* 2H-AlN, pair made of an aluminum vacancy and germanium at the aluminum position, charge +1, spin 3/2, about Cs symmetry: PBEsol on HSE06 geometries N↑ − N↓ summed over all Al atoms 0.06 electrons, N↑ − N↓ summed over all Ge atoms 0.00 electrons, N↑ − N↓ summed over all N atoms 2.94 electrons
* gas-phase ion-pair formation e⁻ + BMe3(SMe2) → BMe2(SMe2)⁺ + CH3⁻ + e⁻: r²SCAN-D4//ωB97X-D3(BJ) (remark: not checked against measurements) thermochemical reaction threshold ΔE(0 K) 8.54 eV
* saddle point for the gas-phase Mo(OH)2Cl2 + H2O → Mo(OH)3Cl + HCl protonolysis reaction, triplet path: ωB97X-D3(BJ) modulus of the imaginary frequency ω‡ 785 cm⁻¹, net charge of the first reactant fragment from Hirshfeld population analysis -0.02 e, net spin population on the first reactant fragment 1.96
* reaction Ru(CH2CHCHCH2)(PhEt)* → Ru(CH2CHCHCH2)* + PhEt* on Ru(0001) precovered with 7.5 CO per nm², 1.59 nm² cell, PhEt: ethylbenzene: rev-vdW-DF2 TS Ru···C distance (bond cleavage) 2.57 angstrom, ν_imag of the transition state (magnitude, slab frozen) 98 cm⁻¹, q_Bader(ads) at the TS 0.61 e, zero-point energy correction to the forward activation energy 0.01 eV
* bilayer of GaSe-type In2SeTe (Se-In-In-Te from the bottom) sliding from AbbA BccB to AbbA CaaC stacking, sites lettered from the bottom, anions in capitals: rev-vdW-DF2 (remark: not checked against measurements; sensitive to the choice of valence shells) interlayer binding energy (in AbbA BccB stacking) 16.14 meV/Å², sliding barrier (out of AbbA BccB stacking) 25.53 meV per unit cell, sliding barrier per area (out of AbbA BccB stacking) 1.685 meV/Å², sliding barrier (out of AbbA CaaC stacking) 18.87 meV per unit cell, peak interlayer shear stress (out of AbbA BccB stacking) 338 MPa
* amorphous In-Ga-Zn oxide (In:Ga:Zn = 2:1:2), In atom (with a share of the trapped electrons; neighbours O at 2.15, 2.18, 2.26, 2.28 and 2.41 Å; nearest metal In at 2.98 Å; 2.29 Å from the defect) at an O vacancy holding one H (charge -1; as H on metal; the missing O was bonded to 3 In and 1 Zn; nearest metals In at 1.8 Å, In at 2.2 Å, Zn at 2.2 Å, In at 2.3 Å and Zn at 3.7 Å): HSE06 on r²SCAN geometries (remark: such values missed their lab check, which had only other elements; a learned potential made the glass; it may ionize in a larger cell; metals trap two of the electrons, and in HSE06 such forms are almost never as stable as charge +1) ¹¹⁵In quadrupole coupling C_Q (eQV_zz/h) 203 MHz, EFG tensor asymmetry 0.26
* H at the Σ5 (210)[001] symmetric tilt grain boundary in fcc Au, one solute atom per 0.76 nm²: RPBE (remark: the same calculation in r2SCAN missed its lab check) energy change on moving the solute from an interstitial site in bulk Au to the most stable segregation site -0.35 eV
* ligand-exchange pathway from WHF5 + SiH4 to WH2F4 + SiH3F in the gas phase: ωB97X-D3(BJ) distance between the newly bonded W and H atoms in the first product 1.67 angstrom, Mayer bond index for the W-H bond formed in the first product 0.94, Hirshfeld atomic charge of tungsten in product 1 0.83 e, new Si–F bond length in the second product 1.61 angstrom, MBO of the newly formed Si–F bond in product 2 1.06, partial atomic charge of silicon in the second product (Hirshfeld method) 0.43 e
* gaseous SnOBr, name: bromooxotin: binary-encounter-Bethe (BEB) theory on G0W0 levels//ωB97X-D3(BJ) (remark: not checked against measurements) ionization rate constant Kiz for Maxwellian electrons at Te = 2 eV 3.3e-16 m³/s, ionization rate constant Kiz for Maxwellian electrons at Te = 3 eV 2.7e-15 m³/s, ionization rate constant Kiz for Maxwellian electrons at Te = 5 eV 1.7e-14 m³/s, ionization rate constant Kiz for Maxwellian electrons at Te = 10 eV 7.9e-14 m³/s
* dimerized Si(100) (2×1) fully covered by OH/H pairs, one per dimer, with the OH groups in line along one side of the row, surface O atom (bonded to H and Si, and to Ti of the adsorbate; level with the adsorbate-free surface's top heavy atom) beside intact adsorbed Ti(OMe)4, coverage 0.85 per nm²: r²SCAN on r²SCAN+rVV10 geometries (remark: the surface is metastable, as it has a lower form; at best metastable, as a reacted form is lower) Bader effective charge of oxygen in the ground state -1.46 e, Bader atomic charge q(O) in the core-hole final state, hole charge counted -0.90 e
* C replacing O, with added F, close to the interface of the a-SiO2/a-InGaZnO4 heterostructure, model no. 2, 6.6 Å into the amorphous InGaZnO4 from interface 1: HISS (remark: one site in one model; includes a wider rearrangement of the stack; an unsure charge correction; not checked against measurements) Eb(F) at EF = EV of a-InGaZnO4 (vs. free F atom, Eb > 0 means bound) 0.58 eV, F binding energy with EF at midgap of a-InGaZnO4 (free-atom reference, positive = bound) 2.36 eV
* Ag at the coincidence interface of Mo(110) with Ru(0001), one solute atom per 1.05 nm², matched at 15:16 surface cells, rotated by 24.7°, Ru strained by 3% and 0.9%: DFT-r2SCAN (remark: not checked against measurements; an idealized interface, with no sites tried inside the Ru) ΔE_seg (free surface) for a solute moving from a bulk Mo substitutional site onto the Mo fracture surface, negative if bound -1.91 eV
* Rh [Fm-3m], interstitial O paired with Mn substituting for Rh, 108-site supercell, 3.18 Å apart, sharing 2 host neighbours, O beside 4 Rh: DFT-r2SCAN nearest O–Rh separation 1.91 angstrom
* near-interface arsenic vacancy in the Al2O3/In-terminated InAs(001) stack, 8.2 Å into the InAs from interface 2, the lower cation-terminated (001) face of InAs against Al2O3, at a site bonded to 4 In, Fermi level at the VBM of InAs, against grey As: DFT-r2SCAN (remark: one site in one model; a charge may be bound only by the small cell; not checked against measurements) E_f (q = -2) 4.16 eV
* the aqueous cleavage of the Sn-O bond of Sn(OH)3-OSn(OH)3 (a cluster model of SnO2) by acid hydrolysis with H3O⁺, 4 further explicit waters, etchant at 1 mol/L, hydrolysis: LC-ωPBE-D3(BJ)/SMD//B3LYP-D4 (remark: this method missed its lab check; includes the metal's uptake of water; the metal may hold too few waters; forms with a further bridge, which can be much lower, were left out) Gibbs free energy of the reactant complex relative to the separated reactants at 25 °C -101.8 kJ mol⁻¹, Gibbs energy of the transition state relative to the separated reactants (Sn-O breaks and 2 H transfers, 25 °C) -54.5 kJ/mol, Gibbs free energy of the product complex relative to the separated reactants at 25 °C -89.9 kJ mol⁻¹
* m-HfO2, pair made of lanthanum at the hafnium position and carbon at the oxygen position, in its lowest form at each charge: DD-r²SCAN (remark: its two charges lie on unlike sites or axes; not checked against measurements) trap level Et − Ev (-2/-1) 4.02 eV, pressure coefficient of the (-1/-2) charge transition level with respect to the valence band edge 28 meV/GPa, shift per unit pressure of the (-1/-2) trap depth measured from the conduction band edge, EC − ET -20 meV/GPa